DFT-r2SCAN gives tetragonal Hf1 Ir4 Ta1 Zn2 (P4/mmm) an intrinsic resistivity at 300 K of 8.5 uOhm cm. DFT-PBEsol predicts that ScSbV2O8 (P2) (remark: doubtful) has a hole conductivity effective mass (directional harmonic mean) of 1.644 mₑ.